DFT results

At the DFT-HSE06 level, Ga3B3As4Sb2 (P3m1) shows a calculated smallest direct gap of 0.617 eV.
At the DFT-r2SCAN level, PbSrTi2O6 (P4/mmm) (at 4 GPa) (remark: doubtful) shows an electron effective mass of 0.66 electron masses.
At the DFT-PBEsol level, Cd4SeTeS2 (Amm2) (-0.8% isotropic strain within the (100) plane) shows an energy relative to the unstrained cell of 1.014 meV/atom and a mean in-plane stress, positive in tension of -0.647 GPa.
At the rSCAN level, Hf3PtS8 (P-3m1) shows an electron effective mass of 0.61 electron masses.
At the OFR2 level, In8N3As4P (P3m1) (remark: doubtful: it includes the strain energy of another functional's geometry) shows a formation energy of -0.05 eV per atom.
At the DFT (LDA) level, C18H15BrF3NO (P1) (remark: doubtful: it includes the strain energy of another functional's geometry) shows a formation energy of -0.30 eV per atom.
According to SevenNet-l3i5 (machine-learned potential), SrCuTeO6 (P-31m) has a bulk modulus of 59 GPa.
According to rVV10, C6H9N3S2 (P21) (+2.4% biaxial strain in the (001) plane, other dimensions held) (remark: doubtful: the cell isn't fully relaxed) has a hole mass (harmonic mean over directions) of 6.137 m_e, an energy relative to the unstrained cell of 0.743 meV/atom and a mean in-plane stress, positive in tension of 0.410 GPa.
At the HSE06+D3(BJ) level, C2N2O2Se (Pnma) (at 1 GPa) shows a calculated smallest direct gap of 3.058 eV.
At the SCAN+rVV10 level, Ta2SnO6 (C2/c) (-4.5% (010) biaxial strain, out-of-plane dimension fixed) shows a calculated band gap of 2.10 eV.
At the r2SCAN+rVV10 level, LuTl3 (Pm-3m) shows a mean Fermi velocity of 7.861 10⁵ m/s.
At the DFT-PBEsol level, Cd3PbS2Te2 (R3m) shows a hole mass (harmonic mean over directions) of 0.270 m_e.